DFT results

HSE03 predicts that the (010) surface of CaLaCuTe3 in P21/m (4.3 Å film) has a conduction band minimum below the vacuum level of 3.2 eV.
r2SCAN meta-GGA predicts that the (010) surface of BaCaCdAs₂ (barium calcium cadmium arsenide) in Cmc2₁, #36 (8.8 Å film) has a conduction band minimum below the vacuum level of 1.7 eV.
GGA-PBEsol gives the (010) surface of Pb₂SnS₃ (lead tin sulfide) in Pmmn, #59 (12.4 Å film) a conduction band minimum below the vacuum level of 3.3 eV.
BEEF-vdW gives a 2D sheet of LuH₂Br in R3̄m, #166 (2 layers) a conduction band minimum below the vacuum level of 3.4 eV.
r2SCAN meta-GGA gives the (100) surface of Cd₃SnSe₄ (cadmium tin selenide) in I4̄2m, #121 (15.6 Å film) a conduction band minimum below the vacuum level of 5.0 eV.
GGA-PBEsol gives the (010) surface of SrSn2Se3 in Pmc21 (11.0 Å film) a conduction band minimum below the vacuum level of 3.7 eV.
HSE06 hybrid DFT gives the (010) surface of Ga₄AlP₃Sb₂ in Cm, #8 (4.0 Å film) a conduction band minimum below the vacuum level of 3.4 eV.
HSE06 hybrid DFT predicts that the (11-20) surface of HCoOCl in P63mc (8.2 Å film) has a conduction band minimum below the vacuum level of 3.3 eV.
HSE12s predicts that the (010) surface of FeAs4 in C2/m (11.2 Å film) has a conduction band minimum below the vacuum level of 4.9 eV.
r2SCAN+SOC gives the (101̄0) surface of PdTl₂F₆ (palladium thallium fluoride) in P3̄m1, #164 (10.2 Å film) a conduction band minimum below the vacuum level of 5.0 eV.
rVV10 gives a 2D sheet of RhSbS₃ in P2₁/m, #11 (2 layers) a conduction band minimum below the vacuum level of 5.1 eV.
GGA-PBEsol gives the (101̄1) surface of SrMn₂F₆ (strontium manganese fluoride) in P3̄1m, #162 (7.0 Å film) a conduction band minimum below the vacuum level of 2.4 eV.
GGA-PBEsol gives a (100) film of Rb2CdF2Cl2 (about 9 Å thick (on the ordered crystal's own axes), with Zn for the outermost Cd) a conduction band minimum below the vacuum level of 2.3 eV.
HSE12s predicts that the (112̄0) surface of SrMg₂P₂ (strontium magnesium phosphide) in P3̄m1, #164 (8.6 Å film) has a conduction band minimum below the vacuum level of 2.5 eV.
HISS predicts that a (010) surface slab of Mg₂BN₂Br (about 10 Å thick, with Ga for the outermost B) has a conduction band minimum below the vacuum level of 2.5 eV.
GGA-PBEsol predicts that the (110) surface of LiGaO₂ (lithium gallium oxide) in I4̄2d, #122 (7.9 Å film) has a conduction band minimum below the vacuum level of 3.6 eV.
GGA-PBEsol predicts that the (010) surface of Ag2PdF4 in P21/c (8.7 Å film) has a conduction band minimum below the vacuum level of 4.8 eV.
GGA-PBEsol gives the (112̄0) surface of CsCdBiBr₆ (cesium cadmium bismuth bromide) in P312, #149 (10.9 Å film) a conduction band minimum below the vacuum level of 3.7 eV.
DFT-LDA predicts that the (010) surface of Sr₃Cd₂P₄ (strontium cadmium phosphide) in C2/m, #12 (4.3 Å film) has a conduction band minimum below the vacuum level of 2.3 eV.
DFT-LDA gives the (010) surface of PbCd₃Se₂Te₂ in Amm2, #38 (5.0 Å film) a conduction band minimum below the vacuum level of 4.5 eV.
GGA-PBEsol gives the (010) surface of Sn₂BiSbSe₅ in Cm, #8 (8.8 Å film) a conduction band minimum below the vacuum level of 4.5 eV.
GGA-PBEsol predicts that the (010) surface of Pb₂Cd₂S₃Te in Cm, #8 (10.2 Å film) has a conduction band minimum below the vacuum level of 3.9 eV.
r2SCAN meta-GGA gives the (112̄0) surface of In₄PAsSb₂ in P3m1, #156 (8.8 Å film) a conduction band minimum below the vacuum level of 3.8 eV.
r2SCAN+D3(BJ) gives the (112̄0) surface of ZnInPS in R3m, #160 (12.0 Å film) a conduction band minimum below the vacuum level of 3.8 eV.
HSE06 hybrid DFT gives the (110) surface of CuBiSF₂ in Cmcm, #63 (14.7 Å film) a conduction band minimum below the vacuum level of 3.0 eV.
HSE06 hybrid DFT predicts that the (100) surface of Rb₂AgVSe₄ (rubidium silver vanadium selenide) in Fddd, #70 (5.9 Å film) has a conduction band minimum below the vacuum level of 3.2 eV.
GGA-PBEsol predicts that the (010) surface of TlInTiF₆ (thallium indium titanium fluoride) in Cm, #8 (6.0 Å film) has a conduction band minimum below the vacuum level of 3.5 eV.
HISS gives the (11-20) surface of ilmenite NiTiO3 in R-3 (5.0 Å film) (remark: not the ground state) a conduction band minimum below the vacuum level of 3.8 eV.
GGA-PBEsol predicts that the (11-20) surface of Ga3AlP2Sb2 in R3m (4.1 Å film) has a conduction band minimum below the vacuum level of 3.8 eV.
HSE06 hybrid DFT predicts that the (100) surface of MgAc2O4 in I4/mmm (9.8 Å film) has a conduction band minimum below the vacuum level of 1.4 eV.
GGA-PBEsol predicts that the (100) surface of theta-Al₂O₃ (5.7 Å film) has a conduction band minimum below the vacuum level of 2.8 eV. As measured, Al2O3 (amorphous) has an electron affinity of 3 eV.
BEEF-vdW predicts that the (100) surface of Pb5Se4Te in I4/mmm (8.7 Å film) has a conduction band minimum below the vacuum level of 3.9 eV.